According to RPA@r2SCAN, BaAlSnH (P3m1) has an E_f of -0.62 eV atom⁻¹. At the DFT-HSE06 level, CMo2 (P-3m1, trigonal) shows an atomic volume of 12.2 A^3/atom.